Simulation summary

Formula & Space group & Case & Method & Electron affinity [eV] \\
\hline
GeZrO$_{4}$(010) surface & Cmmm & d$_{slab}$ = 10.0 Å & r2SCAN & 5.99 \\